4H-silicon carbide, nearest-neighbor C$_\text{Si}$–N$_\text{i}$ pair
functional: HSE
remark: the host may rearrange around C_Si–N_i(+3); C_Si–N_i can rearrange into a lower defect; shallow levels aren't counted
highest stable charge state q$_{max}$: 3 e

zinc-blende indium phosphide, nearest-neighbor C$_\text{P}$–Va$_\text{In}$ pair
functional: HSE
remark: C_P–v_In(+3) can rearrange into a lower defect; C_P–v_In can rearrange into a lower defect; shallow levels aren't counted
highest stable charge state q$_{max}$: 3 e